Calculated properties

orthorhombic Rh₃CuNi₄ (Cmmm, orthorhombic)
functional: SevenNet-l3i5 (machine-learned potential)
volume: 12.3 Å³ per atom

tetragonal Sc₅Ru₄In (P4/mmm, tetragonal)
functional: r2SCAN+SOC
volume: 17.5 Å³ per atom